First-principles data

Within PBEsol on r²SCAN geometries, Cd solute in tetragonal copper dialuminide (CuAl2) (I4/mcm, tetragonal) (chemical-potential range limited by precipitation of the pure elements or by vacancies forming spontaneously, without other compounds as competing phases) (remark: the same calculation in r2SCAN missed its lab check; this route is in doubt) is found to have an equilibrium E_a for Al-vacancy-assisted diffusion from the ground-state site, Cu-rich of 1.73 eV and an equilibrium activation energy for diffusion by the Al vacancy mechanism, relative to its most stable site (Al-rich limit) of 2.00 eV.
Within RPBE on r²SCAN geometries, Os solute in cubic ruthenium monoaluminide (RuAl) (Pm-3m, cubic) (chemical-potential range limited by precipitation of the pure elements or by vacancies forming spontaneously, without other compounds as competing phases) (remark: the same calculation in r2SCAN missed its lab check; this route is in doubt) is found to have an equilibrium E_a for Al-vacancy-assisted diffusion from the ground-state site, Ru-rich of 5.88 eV and an equilibrium activation energy for diffusion by the Al vacancy mechanism, relative to its most stable site (Al-rich limit) of 9.69 eV.
Within r2SCAN meta-GGA, dissolved Sc in AuAl2 (Fm-3m) (rich limits set by the pure elements or spontaneous vacancies, ignoring other compounds) (remark: this method missed its lab check) is found to have an equilibrium E_a for Al-vacancy-assisted diffusion from the ground-state site, Au-rich of 2.13 eV and an equilibrium activation energy for diffusion by the Al vacancy mechanism, relative to its most stable site (Al-rich limit) of 2.85 eV.